Calculated properties

amorphous GaZnO_x (Ga/Zn = 1/2), O atom (bonded to 1 Ga and 3 Zn; 2.24 Å from the defect) at interstitial H (charge -1; as a hydroxyl; nearest metals Zn at 2.2 Å, Zn at 2.4 Å, Zn at 2.4 Å, Zn at 2.4 Å and Zn at 2.7 Å) by r²SCAN (remark: such values missed their lab check; a learned potential made the glass; metals trap two of the electrons, and in HSE06 such forms are almost never as stable as charge +1; includes a lasting rearrangement of the glass) => ¹⁷O C_Q -2.56 MHz, quadrupole asymmetry parameter η 0.54